DFT results

With r²SCAN, we obtain for La$_{3}$NiInS$_{7}$ [P6$_{3}$] a bulk modulus of 56 GPa.
With r2SCAN+rVV10, we obtain for VW$_{6}$MnZn$_{8}$Al$_{16}$ [P2/m] a bulk modulus of 153 GPa.
With r²SCAN, we obtain for Li$_{2}$PrAlO$_{4}$ [I$\bar{4}$2m] a bulk modulus of 129 GPa.
Calculations on RaSnO$_{3}$ [Pm$\bar{3}$m] with r2SCAN+rVV10 yield a bulk modulus of 157 GPa.